DFT results

zinc–oxygen bond breaking in Zn(OH)(H2O)2–OZn(OH)(H2O)2 on reaction with HF in water (cluster model of an oxide of indium, gallium, zinc or tin, for example IGZO or ITO), 3 additional explicit waters, etchant concentration 1 mol L⁻¹, via initial coordination of the entering ligand to the metal, not the lowest route located
functional: ωB97M-V/C-PCM//B3LYP-D4
remark: this method missed its lab check; the metal has fewer neighbors than in many solids, so may react far more easily than its film; the metal may hold too few waters; ωB97M-V's barriers on metals are below measured ones; forms with a further bridge, which can be much lower, were left out
Gibbs energy barrier at 25 °C (largest rise from the reactants or any minimum reached first): 39.0 kJ/mol

the aqueous cleavage of the Ge-O bond of Ge(OH)3-OSiH3 (a cluster model of SiGe's oxide) by acetic acid, 3 further explicit waters, etchant at 1 mol/L, associative path
functional: ωB97M-V/C-PCM//B3LYP-D4
remark: this method missed its lab check
Gibbs energy barrier at 25 °C (largest rise from the reactants or any minimum reached first): 73.7 kJ/mol
log10 of the Eyring rate per bond in s⁻¹ (25 °C, 1 mol/L of etchant): -0.1